At the HSE06 level, H substituting for O in an orthorhombic Hf0.5Zr0.5O2 stack between TiN(111) electrodes with 5.6 nm⁻² excess O (mixed Ti/Zr site (3 Ti, 1 Zr), 1.2 Å from the electrode's outermost plane at interface 2, 6.3×10¹³ cm⁻²) (remark: one site in one model; another form of the defect shifts it differently; run without spin; only its sign was checked against measurements) shows an electron barrier shift (positive for an increase in effective work function) of -0.03 eV.
At the HISS level, an Ir interstitial defect (Ir_i) in α-aluminum oxide (R-3c, No. 167) (overall spin moment 0 μB when the defect charge is +1, 1 μB when it is 0) (remark: one charge is never the lowest (negative U)) shows a configuration coordinate displacement ΔQ for the +1/0 transition of 4.87 amu^½ Å and a maximum displacement of any atom between the q = +1 and q = 0 geometries of 0.30 angstrom.
At the HSE06 level, an O vacancy in a stack of amorphous Ta2O5 between TiN(001) electrodes with 5.2 more O per nm² (1.9 Å from the electrode's outer plane at interface 2, at a site bonded to 1 Ta + 1 Ti, 8.6×10¹³ per cm²) (remark: one site in one model; only metastable here; only its sign was checked against measurements) shows an electron barrier shift (positive for an increase in effective work function) of -0.26 eV.
At the LAK on r2SCAN geometries level, a Ga atom (neighbours O at 1.86, 1.94, 1.97 and 2.14 Å; H at 1.61 Å; nearest metal Ga at 2.94 Å; 1.61 Å from the defect) at an O vacancy holding one H (charge +1; as H on metal; the missing O was bonded to 3 Ga; nearest metals Ga at 1.9 Å, Ga at 2.3 Å, Ga at 2.3 Å, Zn at 2.5 Å and Ga at 3.4 Å) in amorphous 1:2:1 indium-gallium-zinc oxide (remark: such values missed their lab check; a learned potential made the glass; the sign means little, as η is near 1) shows a ⁷¹Ga quadrupolar coupling constant C_Q of 14.8 MHz and an asymmetry η_Q of the quadrupole coupling tensor of 1.
According to rev-vdW-DF2, the (101) face of Rh2Si (Pnma, No. 62) (outer planes as cut: Rh/Rh/Si/Rh at depths of 0.0/0.8/1.2/1.4 Å, axes: 5.5 × 3.9 × 7.4 Å) (remark: not checked against measurements) has an electron work function of 4.82 eV.
According to PBEsol (partly with r2SCAN force constants) + T-matrix and Boltzmann transport, As on the O site (As_O) in monoclinic gallium(III) oxide (threefold-coordinated O site with two tetrahedral Ga neighbors, +1 charge state, free-carrier scattering neglected, defect concentration 1×10²⁰ cm⁻³) (remark: the same calculation in r2SCAN missed its lab check on dopants that give free carriers; the defect's scattering is probably a little low; the longest shear waves are probably too slow) has an average rate of phonon scattering by defects at 1 THz from bond-stiffness changes alone of 0.54 ns⁻¹.
At the HSE06 on r2SCAN geometries level, an O atom (bonded to 1 In, 1 Ga and 1 Zn; 3.25 Å from the defect) at interstitial H (charge -1; as a hydroxyl; nearest metals In at 2.6 Å, In at 2.6 Å, In at 2.7 Å, Ga at 2.8 Å and In at 2.8 Å) in amorphous 2:2:1 indium-gallium-zinc oxide (remark: such values missed their lab check; a learned potential made the glass; it may ionize in a larger cell; metals trap two of the electrons, and in HSE06 such forms are almost never as stable as charge +1) shows a C_Q(¹⁷O) of 4.28 MHz.
According to harmonic transition-state theory on optB88-vdW//rev-vdW-DF2, the dissociation of SiHBr* into SiH* and Br* on the Si-terminated TiSi(210) surface (lattice parameters b < c < a) (remark: the same calculation in rev-vdW-DF2 missed its lab check on barriers) has a log10 of the forward rate coefficient in s⁻¹ at 200 °C of 11.5, a log10 of the forward rate coefficient in s⁻¹ at 300 °C of 11.7, a log10 of the forward rate coefficient in s⁻¹ at 400 °C of 11.9 and a log10 of the reverse rate coefficient in s⁻¹ per surface site at 300 °C, for unit coverages of the reacting species of 11.2.